Computed values

1. Cs₂SiGeH₆ (Pm), same cell size and shape as Rb₂SiGeH₆: r²SCAN total (electronic + ionic) dielectric constant 6
2. TiSiC₂ (P6₃mc): GGA-PBEsol (remark: doubtful) total (electronic + ionic) dielectric constant 24
3. KNbO3 (R-3): r²SCAN total (electronic + ionic) dielectric constant 12; vs measured: KNbO3 (perovskite, Amm2): static permittivity 700 (298 K)
4. Rb2Cd2SnTe4 (C2/m): GGA-PBEsol total (electronic + ionic) dielectric constant 23
5. ZnSiN2 (I-42d): GGA-PBEsol total (electronic + ionic) dielectric constant 10
6. ScInCs₂S₄ (P-3m1), same cell size and shape as Rb₂InScS₄: GGA-PBEsol total (electronic + ionic) dielectric constant 13
7. LuLaZnSiO₆ (R3): r²SCAN total (electronic + ionic) dielectric constant 21
8. Mg₂SrTeO₆ (R-3), under 10 GPa pressure: GGA-PBEsol total (electronic + ionic) dielectric constant 11
9. AlNaS₂ (I-42d), same cell size and shape as AgAlS₂: GGA-PBEsol total (electronic + ionic) dielectric constant 6
10. Ca₂LiNaAsP (Pmm2), 1/1 SL: r²SCAN total (electronic + ionic) dielectric constant 10
11. Ag₃Cs₃P₂ (R-3m): GGA-PBEsol total (electronic + ionic) dielectric constant 13
12. Sr2LuBiO6 (C2/m): GGA-PBEsol total (electronic + ionic) dielectric constant 27
13. Ca₂SrSe₃ (Immm): r²SCAN total (electronic + ionic) dielectric constant 11
14. cubic zinc sulfide, [110], [001] shear strain component = +4.5%: r²SCAN total (electronic + ionic) dielectric constant 9; vs measured: unstrained ZnS (sphalerite, F-43m): static permittivity 8.3 (mineral)
15. KHS (R3m): GGA-PBEsol total (electronic + ionic) dielectric constant 6
16. cubic perovskite strontium metasilicate, under 10 GPa pressure: r²SCAN+D4 total (electronic + ionic) dielectric constant 16; vs measured: SrSiO3 (C2/c) at ambient pressure: static permittivity 7 (approximate value)
17. LuLaSi₂O₇ (C2): r²SCAN total (electronic + ionic) dielectric constant 11
18. ilmenite-type CaPbO3 (R-3): r²SCAN total (electronic + ionic) dielectric constant 12
19. CsCu3Se2 (P-3m1): GGA-PBEsol total (electronic + ionic) dielectric constant 7
20. PtNaPS₄ (I4/mcm): r²SCAN+D3(BJ)-ATM total (electronic + ionic) dielectric constant 7
21. BaCu2SiS4 (I-42m), on the lattice of SrCu2SiS4: GGA-PBEsol (remark: doubtful) total (electronic + ionic) dielectric constant 11
22. K2NiF4-type ZrBa₂O₄, under 12 GPa pressure: SOGGA total (electronic + ionic) dielectric constant 31
23. MgSiO3 (R3c): GGA-PBEsol total (electronic + ionic) dielectric constant 13; vs measured: MgSiO3 (phase not stated): static permittivity 6 (ceramic, at 1 MHz)
24. AuKRbAs (Ama2), under 6 GPa pressure: r²SCAN (remark: doubtful) total (electronic + ionic) dielectric constant 10
25. AlInSc₂N₄ (P3m1): GGA-PBEsol total (electronic + ionic) dielectric constant 13
26. Bi2In2S5O (P1), -2.25% biaxial strain in the (010) plane, other dimensions held: GGA-PBEsol total (electronic + ionic) dielectric constant 32
27. Ba₂OBrI (C2/m): GGA-PBEsol total (electronic + ionic) dielectric constant 7
28. CsC₂O₂ (C2/m), under uniaxial strain of +2.4% in the [010] direction, other dimensions fixed: GGA-PBEsol total (electronic + ionic) dielectric constant 7
29. Mg2Zn3S2Se3 (R3m): r²SCAN total (electronic + ionic) dielectric constant 8
30. NaK₂RbBr₄ (P2/m), ε_biax = -1.5% in the (001) plane: r²SCAN+D3(BJ)-ATM total (electronic + ionic) dielectric constant 6
31. BaCaPt2O6 (Amm2): r²SCAN+D3(BJ)-ATM total (electronic + ionic) dielectric constant 14
32. AlGaSc₃N₅ (R3m): GGA-PBEsol total (electronic + ionic) dielectric constant 12